MnPtH$_6$ (R$\bar{3}$) by DFT-r2SCAN => electron effective mass m* 0.77 m0
MoW$_3$ (Immm), -2% biaxial strain in the (010) plane by DFT-r2SCAN => cell parameter a 3.100 Å, b 4.547 Å, unit cell dimension c 8.774 Å, crystallographic density D$_x$ 17.39 g/cm^3, average nearest-neighbour interatomic distance 2.685 Å, shortest Mo–neighbor distance in the first coordination shell 2.683 Å
Fe3CoPt2 (P4/mmm) by DFT-r2SCAN => minimum optical phonon frequency ω$_{min}$ at the Γ point (imaginary modes negative) 66.69 cm-1
Pb6SSe3Te2 (C2/m) by DFT-r2SCAN => mean atomic volume 30.8 Å3/atom
Lu$_3$RhNi$_2$ (P4/mmm) by vdW-DF2 => elastic modulus C$_{33}$ 144.1 GPa, elastic modulus C$_{44}$ 35.58 GPa, VRH Poisson's ratio 0.331, polycrystalline longitudinal elastic wave velocity v$_l$ 3.622 km s⁻¹, shear sound speed (polycrystalline) 1.821 km s⁻¹, θ$_D$ from the mean sound velocity 225.4 K
In2GaP2As (C2) by DFT-r2SCAN => directional harmonic mean hole mass ⟨1/m$_h$*⟩⁻¹ 0.160 m0, highest phonon frequency at q = 0 for the cell used in the calculation 344.0 cm-1, enthalpy of mixing ΔH$_{mix}$ from the C222 end members Ga$_3$P$_2$As and In$_3$P$_2$As 13.72 meV atom⁻¹
Mg$_3$AgZn$_2$ (P4/mmm) by DFT-PBEsol (remark: without LO-TO splitting) => highest optical phonon frequency at Γ 247 cm-1
Sr$_2$Lu$_2$AgAuS$_6$ (Amm2) by DFT-r2SCAN => calculated energy gap 2.17 eV
CaPtSiGe$_2$ (I4mm) by DFT-PBEsol => B$_0$ 99 GPa
SrPb$_2$Bi (P4/mmm), +0.8% biaxial strain in the (110) plane by OFR2 => Fermi-surface average of v$_F$ 6.217 10⁵ m/s, strain energy per atom 1.167 meV atom⁻¹, average in-plane normal stress (+ tensile, − compressive) 0.660 GPa
RuNO$_2$F$_6$ (Cmmm), at 6 GPa by r2SCAN+D3(BJ) => mean atomic volume 10.9 Å3/atom
MoRhP (P$\bar{6}$2m) by DFT-PBEsol => formation energy per atom -0.68 eV atom⁻¹
Cu$_2$TiAs$_2$ (P$\bar{3}$m1) by HSE12s (remark: without LO-TO splitting) => highest optical phonon frequency at Γ 237 cm-1
SrCd$_5$Se$_6$ (C2/m) by DFT-PBEsol (remark: doubtful: two programs disagree under PBEsol) => electron effective mass m* 0.31 m0
CsKNa$_2$Se$_2$ (P4mm) by DFT-PBEsol => isotropically averaged refractive index n(λ → ∞) 2.032
ZrNbTa$_2$Ge$_2$ (P4mm) by TM => mean atomic volume 17.7 Å3/atom
MgHgC$_4$N$_4$S$_4$ (I$\bar{4}$) by DFT (LDA) (remark: doubtful: it relaxed to a cell whose proportions differ from the given one's by over 8%) => mean atomic volume 17.4 Å3/atom
MgSc$_3$Ru$_2$ (P4/mmm) by DFT-r2SCAN => formation energy per atom -0.51 eV atom⁻¹
Ga5P3As2 (C2) by DFT-r2SCAN (remark: without LO-TO splitting) => highest optical phonon frequency at Γ 379 cm-1
Hf2TiCoV4Ge4 (Amm2), at 10 GPa by DFT-PBEsol => mean atomic volume 14.3 Å3/atom
Au$_2$In$_2$BiSb (R3m) by DFT-PBEsol => minimum optical phonon frequency ω$_{min}$ at the Γ point (imaginary modes negative) 32.07 cm-1
Cs$_4$Ag$_2$TaNbSe$_8$ (F222) by DFT-PBEsol => polycrystalline longitudinal elastic wave velocity v$_l$ 2.251 km s⁻¹, shear sound speed (polycrystalline) 1.212 km s⁻¹, θ$_D$ from the mean sound velocity 124.3 K
CaSn$_2$Sb (P4/mmm), -4.5% biaxial strain in the (001) plane by MS-B86bl (remark: doubtful) => Fermi-surface average of v$_F$ 8.396 10⁵ m/s, strain energy per atom 29.37 meV atom⁻¹
MgZn3Se4 (P-43m) by DFT (LDA) => directional harmonic mean hole mass ⟨1/m$_h$*⟩⁻¹ 0.276 m0, shear modulus (VRH average) 22.68 GPa, E$_{Hill}$ 60.90 GPa, elastic modulus C$_{11}$ 83.34 GPa, elastic modulus C$_{12}$ 54.98 GPa
CaBiS$_3$ (C2/m) by DFT-PBEsol => electron effective mass m* 0.44 m0
MgBeCd$_4$Se$_2$Te$_4$ (C2), +2% uniaxial strain along [010], other dimensions held by DFT-r2SCAN => strain energy per atom 2.161 meV atom⁻¹, uniaxial stress (+ tensile, − compressive) 1.132 GPa
CrTiSi3C5 (P3m1), +0.5% biaxial strain in the (0001) plane by DFT-r2SCAN => net magnetization 0.20 Bohr magnetons per atom
Ca5VO6 (C2/m), -2% uniaxial strain along [010] by r2SCANh (remark: not the ground state) => largest local spin magnetic moment μ$_{spin}$ 2.443 μ_B, strain energy per atom 3.423 meV atom⁻¹, uniaxial stress (+ tensile, − compressive) -4.247 GPa
Hf$_2$Ge (I4/mcm), +1.5% shear strain between [001] and [110] by DFT-HSE06 => minimum optical phonon frequency ω$_{min}$ at the Γ point (imaginary modes negative) 80.41 cm-1
Ga3AlAs2Sb2 (R3m), -2% uniaxial strain along [1-100] by DFT (LDA) => strain energy per atom 2.591 meV atom⁻¹, uniaxial stress (+ tensile, − compressive) -1.768 GPa
Al$_2$C (P6$_3$/mmc) by HSE06+D3(BJ) => mean atomic volume 12.6 Å3/atom
SrBe2P2 (I4/mmm) by MACE-MPA-0 (machine-learned potential) => elastic modulus C$_{44}$ 12.76 GPa, VRH Poisson's ratio 0.323, polycrystalline longitudinal elastic wave velocity v$_l$ 5.554 km s⁻¹, shear sound speed (polycrystalline) 2.841 km s⁻¹, θ$_D$ from the mean sound velocity 368.4 K